Calculated properties

compound & symmetry & case & functional & remark & substitution energy E$_{sub}$ [eV] \\
\hline
W$_{3}$MoSe$_{3}$Te$_{5}$ & No. 6 & selenium-site arsenic (As$_{\mathrm{Se}}$) (site 1 of 3), 1 in 6 & optB88-vdW & doubtful: it includes the strain energy of another functional's geometry & 1.17 \\